Computed values

At the detailed balance with unit sticking on rev-vdW-DF2 level, C2H2 adsorbed on Si-terminated TaSi2(10-12) (remark: this method missed its lab check on binding energies) shows a log10 of the thermal desorption rate constant k_des in s⁻¹ at 200 °C of -10.1, a log10 of the thermal desorption rate constant k_des in s⁻¹ at 300 °C of -5.3 and a log10 of the thermal desorption rate constant k_des in s⁻¹ at 400 °C of -2.0.